Computed values

Q: What does r2SCAN+rVV10 shifted to the HSE06 gap give for C26H34N4O10 (P-1)?
A: The refractive index at long wavelengths is 1.76, the electronic permittivity is 3.08, the refractive index at 589 nm is 1.81, the birefringence at long wavelengths is 0.307, the birefringence at 589 nm is 0.372 and the Abbe number is 17.

Task: estimate the r2SCAN result for Pd7AlP2Te2 (I4/mmm).
Answer: nearest neighbours (Pd–P) 2.31 Å, nearest neighbours (Pd–Te) 2.73 Å and nearest neighbours (Pd–Al) 2.76 Å

Q: What does HSE06 give for SrCa5S6 (C2/m)?
A: The theoretical band gap is 3.42 eV.

Task: estimate the r2SCAN+U+rVV10 shifted to the HSE06 gap result for NiV2F12 (P-1).
Answer: refractive index at long wavelengths 1.82, electronic permittivity 3.32, refractive index at 589 nm 1.89, birefringence at long wavelengths 0.042, birefringence at 589 nm 0.049 and Abbe number 14